Calculated properties

C vacancy (V_C) near the interface of SiO2 with the polar basal faces of 4H-SiC, in 4H-SiC, 1.3 Å from Si-face SiO2/4H-SiC(0001) interface 1, site coordinated by 4 Si | TASK (remark: one site in one model; shallow levels aren't counted; the defect moves or rebonds away from this site; includes a wider rearrangement of the stack) | stable charge with the Fermi level at the VBM of 4H-SiC 2 e | stable charge with the Fermi level at the CBM of 4H-SiC -2 e